Calculated properties

Compound  Case  Theory  Remark  Result
rearranged amorphous Si3N4 with F and NH  one impact of a neutral 35 eV Ar atom, incident along the surface normal, impact point 0.1 Å from the centre of the widest gap among the topmost atoms, path 0.24 Å from H at 1.7 Å below the top and 0.37 Å from N at 2.5 Å below the top, substrate at 0 K, depths relative to the highest host atom, positive downward  r2SCAN molecular dynamics  one trajectory, not a mean; a learned potential made the glass  E_kin of the slab at 1 fs 0.00 eV; E_kin of the slab at 6 fs 0.00 eV; E_kin of the slab at 11 fs 0.04 eV; E_kin of the slab at 16 fs 1.76 eV; E_kin of the slab at 21.5 fs 8.13 eV; E_kin of the slab at 22.5 fs 9.84 eV
F/Si(100) at a coverage of 13.5 atoms/nm² (starting from the clean p(2×2) buckled-dimer surface)  one impact of a neutral 25 eV Ne atom, incidence along the surface normal, impact parameter 0.72 Å with respect to F at height 1.0 Å and 1.81 Å with respect to Si at depth 0.2 Å, surface temperature 0 K, depth counted downward from the top host atom  r2SCAN molecular dynamics  one trajectory, not a mean  E_kin of the slab at 0.8 fs 0.00 eV; E_kin of the slab at 5 fs 0.00 eV; E_kin of the slab at 9.3 fs 0.09 eV; E_kin of the slab at 13.2 fs 3.02 eV; E_kin of the slab at 14.4 fs 5.29 eV; E_kin of the slab at 20.9 fs 9.27 eV
single WSe2 sheet  one impact of a neutral 15 eV Ar atom, normal incidence, aimed 0.1 Å from the highest W atom, path passing 1.84 Å from one top Se and 1.87 Å from another, slab at 0 K, depth below the host's highest atom (negative above)  r2SCAN molecular dynamics  one trajectory, not a mean  E_kin of the slab at 1.3 fs 0.00 eV; E_kin of the slab at 8.9 fs 0.00 eV; E_kin of the slab at 16.7 fs 0.00 eV; E_kin of the slab at 24.9 fs 0.09 eV; E_kin of the slab at 35.9 fs 1.35 eV; E_kin of the slab at 38.7 fs 2.02 eV